DFT results

CaRhAsF (space group P4/nmm), neutral As vacancy, 32-atom cell, from the pure elements; r2SCAN; E_form: 1.76 eV
(10-10)-oriented HfZr2C3 surface (space group P-3m1), 5.7 Å film; r2SCAN; surface energy: 3.86 J/m^2
Ca4Ag2Ga (space group R-3m); MACE-MPA-0 (machine-learned potential) (remark: without LO-TO splitting); highest optical phonon frequency at Γ: 170 1/cm
Ba2SrInO (space group P4/mmm), Va_{Ba}⁰ defect, 40-atom cell; r2SCAN; N(E) within ~0.4 eV of EF: 0.645 states/eV per atom
(100)-oriented Pt5Al surface (space group C2/m), 17.2 Å film; HSE06 (remark: doubtful: it includes the strain energy of another functional's geometry); surface energy: 1.65 J/m^2
RhCu7 (space group Fm-3m); PBEsol; N(E) within ~0.4 eV of EF: 0.500 states/eV per atom
Sr2AuZn4Sn3 (space group C222), Cd_{Zn} defect (site 2 of 3), 1 in 12; PBEsol; ΔE_sub: 0.07 eV
(100)-oriented MnAu6Ag2 surface (space group C2/m), 8.6 Å film; LDA; workfunction: 4.95 eV
Ti4Ru3Ag (space group Fmmm); r2SCAN; theoretical VBM–CBM gap: 0.00 eV
Ti2W2N3 (space group I4/mmm), neutral Ti vacancy, 35-atom cell; PBEsol; N(E) within ~0.4 eV of EF: 0.386 states/eV per atom
(11-20)-oriented PbCd2STe2 surface (space group P3m1), 7.0 Å film; TASK; theoretical VBM–CBM gap: 2.57 eV
BaGa (space group P63/mmc); r2SCAN; formation energy per atom: -0.38 eV per atom
tetragonal palladous oxide (space group P42/mmc), P_{O} defect, 1 in 16; SevenNet-l3i5 (machine-learned potential); ΔE_sub: 1.16 eV
ZrSnSe3Te (space group Cc); rev-vdW-DF2 (remark: doubtful: the cell and its end members may not have kept one structure); mixing energy relative to Zr2Se3Te and Sn2Se3Te in the Cc structure: 32.21 meV/atom
MnFe6Pt2Ni (space group P4mm), Co_{Fe} defect (next to 8 Fe and 4 Ni), 16.7% Co; v2-sregTM; N(E) within ~0.4 eV of EF: 0.859 states/eV per atom; spin polarization near the Fermi level: -27.58 %; total spin moment ms of the cell: 17.04 Bohr magnetons; maximum local spin moment: 2.947 Bohr magnetons
ordered Mg0.875Zn0.125O (space group Pmmm), Va_{Mg}⁰ defect (site 2 of 4), 32-atom cell; HSE06; theoretical largest eigenvalue gap in the neighborhood of the Fermi level: 4.888 eV; theoretical occupied-unoccupied gap: 0.000 eV; total spin moment ms of the cell: 2 Bohr magnetons; maximum local spin moment: 0.319 Bohr magnetons
Ir2Si (space group Pnma), Ga_{Si} defect, 1 in 8; PBEsol; N(E) within ~0.4 eV of EF: 0.475 states/eV per atom
CrTi2MoN4 (space group P3m1), W_{Cr} defect, 1 in 4; r2SCAN; N(E) within ~0.4 eV of EF: 0.549 states/eV per atom
(100)-oriented La2Sc2BiSb surface (space group I4mm), 4.5 Å film; r2SCAN; workfunction: 3.13 eV
RuFeIr3 (space group C2/m); LDA; theoretical VBM–CBM gap: 0.00 eV
Hf2WCr3 (space group R-3m); HSE06; elastic constant C33: 353.6 GPa; elastic constant C44: 71.95 GPa; Poisson's ratio νH in the Hill approximation: 0.337
Yb7Au3 (space group P63mc), Ca_{Yb} defect (site 1 of 3), 1 in 28; N12; ΔE_sub: 0.31 eV
HgZn4S3Se2 (space group Imm2), (100) surface, 7.9 Å film; HISS; electron affinity χ: 3.76 eV
Ti5Sb (space group Cmmm), (100) surface, 12.0 Å film; HSE06; N(E) within ~0.2 eV of EF: 0.732 states/eV per atom